DFT results

Task: estimate the DFT-LDA result for Al2OsNi (P4/mmm) (remark: doubtful: the cell and its end members may not have kept one structure).
Answer: mixing enthalpy with respect to Pm-3m OsAl and Pm-3m NiAl -41.18 meV atom⁻¹